crystal, space group, case, theory, remark, result, experiment
HfFe2BaO6, P4/mmm, -, DFT-PBE, -, elastic stiffness c13 82.53 GPa; elastic stiffness c33 288.1 GPa; elastic stiffness c44 75.38 GPa; Poisson's ratio (Hill) 0.326, -
NbHfEuKO6, P4/nmm, -, SevenNet-0 (machine-learned potential), -, ω_max(Γ) of the simulation cell 845.0 cm^-1; total energy with respect to the F-43m-ordered phase 11.60 meV per atom, -
wurtzite zinc monoselenide, -, +0.75% isotropic strain within the (0001) plane, HSE06@PBE, -, theoretical energy band gap 2.39 eV, "unstrained ZnSe (wurtzite, P63mc): band gap = 2.8 eV"
Ti4Al2CN, P-3m1, -, DFT-PBE, -, electronic DOS in a window of about ±0.2 eV centered on the Fermi energy 0.463 states/eV per atom, -
Ba2YFe3O8, P4/mmm, -, PBE+U, -, atomic volume 13.3 Å3/atom, -
Fe2GeS4 (iron thiogermanate), Fd-3m, -1.6% isotropic strain within the (001) plane, DFT-PBEsol, -, electronic DOS in a window of about ±0.4 eV centered on the Fermi energy 0.558 states/eV per atom; E(ε) − E(0) 4.491 meV per atom; mean biaxial stress (tension positive) -2.741 GPa, -
ordered KTa0.5Nb0.5O3, P4/mmm, +1% isotropic strain within the (110) plane, PET-MAD-S 1.6 (machine-learned potential), -, lowest q = 0 optical phonon frequency ν_opt (minus sign if imaginary) -203.4 cm^-1, -
FeRbPBr, Cc, "ε_[001] = +1%, uniaxial", DFT-PBEsol, doubtful, atomic volume 26.5 Å3/atom, -
Sn2GePb, Pmm2, under +1.2% shear between [010] and [001], DFT-r2SCAN, -, electronic DOS in a window of about ±0.2 eV centered on the Fermi energy 0.101 states/eV per atom, -
ordered Mg0.5Zn0.5O, R3m, -, DFT-PBE, -, lowest q = 0 optical phonon frequency ν_opt (minus sign if imaginary) 119.1 cm^-1; average high-frequency dielectric constant 3.829; directionally averaged long-wavelength refractive index 1.957, -
ω-titanium, -, -1.6% isotropic strain within the (11-20) plane, DFT (LDA), -, unit-cell edge length a 4.414 Å; c lattice constant 2.726 Å; density ρ 5.109 g/cm3; average distance from each atom to its closest neighbor 2.583 Å; minimum distance from Ti to its nearest neighbors 2.511 Å; longest center-to-vertex distance in the Ti coordination polyhedron 2.920 Å, "unstrained Ti (α, hexagonal, P63/mmc): density = 4.5 g/cm³; unstrained Ti (ω, P6/mmm): a = 4.625, c = 2.813 Å"
Sn4Se3S5, Cm, +0.75% biaxial strain in the (001) plane, PBE+D3(BJ), -, effective mass of electrons 0.37 m0, -